Computed values

ωB97M-V//r2SCAN+rVV10 gives the reaction [C2H3O2]* + Ti(NMe2)4 → NMe2* + [C2H3O2]Ti(NMe2)3 (Ti(NMe2)4 = tetrakis(dimethylamido)titanium) at a full inhibitor layer of acetic acid (bound by AcOH + OH* → C2H3O2* + H2O; 3.4 per nm²), less one molecule per cell, on amorphous SiO₂ with 4.1 OH per 100 Å² of surface (1.45 nm² cell) (remark: not checked against measurements; an unconfirmed saddle; one patch of a glass that a learned potential made; the slab has a lower form) a ΔETS (vs. separated reactants) of -0.21 eV and an activation energy from the adsorbed state of 0.67 eV.